Calculated properties

At the PBEsol level, Y6InAlN8 (space group C2/m) shows a lowest Γ-point phonon frequency excluding acoustic modes (imaginary reported as negative) of -31.16 cm-1.

At the GFN1-xTB (tight binding) level, Ge3Si5 (space group Amm2) shows a lowest Γ-point phonon frequency excluding acoustic modes (imaginary reported as negative) of 66.07 cm-1.

According to PET-MAD-S 1.6 (machine-learned potential), ordered Ta0.8Nb0.2C (space group P-6m2) has a lowest Γ-point phonon frequency excluding acoustic modes (imaginary reported as negative) of 44.40 cm-1.

At the PBE+D3(BJ) level, CdCl2-type NiCl2 (under biaxial strain of -3% in the (0001) plane) shows a lowest Γ-point phonon frequency excluding acoustic modes (imaginary reported as negative) of 171.9 cm-1.

At the PBEsol level, ordered InP0.25Sb0.75 (space group P-4m2) shows a lowest Γ-point phonon frequency excluding acoustic modes (imaginary reported as negative) of 35.40 cm-1.

According to PW91, ordered Sc0.5Al0.5N (space group P4/mmm) (under biaxial strain of +3% in the (100) plane) has a lowest Γ-point phonon frequency excluding acoustic modes (imaginary reported as negative) of -158.9 cm-1.

At the PBEsol level, InYN2 (space group P-3m1) shows a lowest Γ-point phonon frequency excluding acoustic modes (imaginary reported as negative) of 62.44 cm-1.

At the PET-OMat-S (machine-learned potential) level, SnSi4Ge5 (space group I-4m2) (-3.6% biaxial strain in the (001) plane) shows a lowest Γ-point phonon frequency excluding acoustic modes (imaginary reported as negative) of 51.22 cm-1.